| crystal | symmetry | theory | result |
|---|---|---|---|
| SrIrGe | P2_13 | r²SCAN | interband imaginary permittivity ε″ at 3 eV 9.5; interband imaginary permittivity ε″ at 5 eV 5.7 |
| Sc4CuGaO | Cmcm | r²SCAN | interband imaginary permittivity ε″ at 3 eV 11; interband imaginary permittivity ε″ at 5 eV 7.0 |
| MgAu2Zn | Fm-3m | r²SCAN | interband imaginary permittivity ε″ at 0.5 eV 47; interband imaginary permittivity ε″ at 0.75 eV 26; interband imaginary permittivity ε″ at 1 eV 20; interband imaginary permittivity ε″ at 1.25 eV 25; interband imaginary permittivity ε″ at 1.5 eV 15; interband imaginary permittivity ε″ at 2 eV 22 |
| CaMg6In4 | P-6m2 | r²SCAN | interband imaginary permittivity ε″ at 0.5 eV 96; interband imaginary permittivity ε″ at 0.75 eV 70; interband imaginary permittivity ε″ at 1 eV 47; interband imaginary permittivity ε″ at 1.25 eV 28; interband imaginary permittivity ε″ at 1.5 eV 31; interband imaginary permittivity ε″ at 2 eV 34 |
| K3Ag2Br7 | I4/mmm | r2SCAN+rVV10 | interband imaginary permittivity ε″ at 3 eV 0.16; interband imaginary permittivity ε″ at 5 eV 0.75 |
| SrCuZn11 | C2/m | r²SCAN | interband imaginary permittivity ε″ at 0.5 eV 116; interband imaginary permittivity ε″ at 0.75 eV 72; interband imaginary permittivity ε″ at 1 eV 46; interband imaginary permittivity ε″ at 1.25 eV 33; interband imaginary permittivity ε″ at 1.5 eV 33; interband imaginary permittivity ε″ at 2 eV 26 |
| Au2Zn2In | P4/mbm | r²SCAN | interband imaginary permittivity ε″ at 3 eV 6.6; interband imaginary permittivity ε″ at 5 eV 3.0 |
| Ag3Au2Zn9 | C2/m | r²SCAN | interband imaginary permittivity ε″ at 3 eV 11; interband imaginary permittivity ε″ at 5 eV 3.2 |
| MnRhIrGa | F-43m | r²SCAN | interband imaginary permittivity ε″ at 3 eV 16; interband imaginary permittivity ε″ at 5 eV 8.6 |
| Fe3Al2Ge | P6_3/mmc | r²SCAN | interband imaginary permittivity ε″ at 3 eV 18; interband imaginary permittivity ε″ at 5 eV 15 |
| Cu2Al | P-3m1 | r²SCAN | interband imaginary permittivity ε″ at 0.5 eV 31; interband imaginary permittivity ε″ at 0.75 eV 15; interband imaginary permittivity ε″ at 1 eV 6.8; interband imaginary permittivity ε″ at 1.25 eV 3.6; interband imaginary permittivity ε″ at 1.5 eV 3.3; interband imaginary permittivity ε″ at 2 eV 9.3 |
| MoNiP | P-62m | r²SCAN | interband imaginary permittivity ε″ at 3 eV 19; interband imaginary permittivity ε″ at 5 eV 10 |
| Ta6NbAl | Cmmm | r²SCAN | interband imaginary permittivity ε″ at 3 eV 14; interband imaginary permittivity ε″ at 5 eV 13 |
| TaIr2Ge2 | Pnnm | r²SCAN | interband imaginary permittivity ε″ at 0.5 eV 8.3; interband imaginary permittivity ε″ at 0.75 eV 12; interband imaginary permittivity ε″ at 1 eV 12; interband imaginary permittivity ε″ at 1.25 eV 17; interband imaginary permittivity ε″ at 1.5 eV 21; interband imaginary permittivity ε″ at 2 eV 18 |
| CuZn5Ga | C2/c | r²SCAN | interband imaginary permittivity ε″ at 3 eV 13; interband imaginary permittivity ε″ at 5 eV 3.0 |
| La2AgAl7 | P4mm | r²SCAN | interband imaginary permittivity ε″ at 3 eV 18; interband imaginary permittivity ε″ at 5 eV 6.7 |
| Sc2Ir3Ge | R-3m | r²SCAN | interband imaginary permittivity ε″ at 3 eV 12; interband imaginary permittivity ε″ at 5 eV 8.2 |
| K2NaMgF6 | Fm-3m | r²SCAN | interband imaginary permittivity ε″ at 0.5 eV 2.1; interband imaginary permittivity ε″ at 0.75 eV 0.98; interband imaginary permittivity ε″ at 1 eV 0.38; interband imaginary permittivity ε″ at 1.25 eV 0.05; interband imaginary permittivity ε″ at 1.5 eV 0.49; interband imaginary permittivity ε″ at 2 eV 0.11 |
| Nb4W5Mo | P4/mmm | r²SCAN | interband imaginary permittivity ε″ at 0.5 eV 47; interband imaginary permittivity ε″ at 0.75 eV 30; interband imaginary permittivity ε″ at 1 eV 27; interband imaginary permittivity ε″ at 1.25 eV 30; interband imaginary permittivity ε″ at 1.5 eV 29; interband imaginary permittivity ε″ at 2 eV 22 |
| GeS | Pmma | r2SCAN+rVV10 | interband imaginary permittivity ε″ at 0.5 eV 7.8; interband imaginary permittivity ε″ at 0.75 eV 7.1; interband imaginary permittivity ε″ at 1 eV 4.2; interband imaginary permittivity ε″ at 1.25 eV 3.2; interband imaginary permittivity ε″ at 1.5 eV 2.9; interband imaginary permittivity ε″ at 2 eV 1.4 |
| cubic Nb3Sn | - | r²SCAN | interband imaginary permittivity ε″ at 0.5 eV 75; interband imaginary permittivity ε″ at 0.75 eV 47; interband imaginary permittivity ε″ at 1 eV 33; interband imaginary permittivity ε″ at 1.25 eV 36; interband imaginary permittivity ε″ at 1.5 eV 35; interband imaginary permittivity ε″ at 2 eV 26 |
| ZrW4Mo5 | P4/mmm | r²SCAN | interband imaginary permittivity ε″ at 0.5 eV 125; interband imaginary permittivity ε″ at 0.75 eV 57; interband imaginary permittivity ε″ at 1 eV 41; interband imaginary permittivity ε″ at 1.25 eV 42; interband imaginary permittivity ε″ at 1.5 eV 38; interband imaginary permittivity ε″ at 2 eV 29 |
| GdPdCd | P-62m | r²SCAN | interband imaginary permittivity ε″ at 0.5 eV 98; interband imaginary permittivity ε″ at 0.75 eV 52; interband imaginary permittivity ε″ at 1 eV 31; interband imaginary permittivity ε″ at 1.25 eV 23; interband imaginary permittivity ε″ at 1.5 eV 17; interband imaginary permittivity ε″ at 2 eV 15 |
| LaMg3Ag2 | P6/mmm | r²SCAN | interband imaginary permittivity ε″ at 0.5 eV 111; interband imaginary permittivity ε″ at 0.75 eV 66; interband imaginary permittivity ε″ at 1 eV 42; interband imaginary permittivity ε″ at 1.25 eV 30; interband imaginary permittivity ε″ at 1.5 eV 21; interband imaginary permittivity ε″ at 2 eV 12 |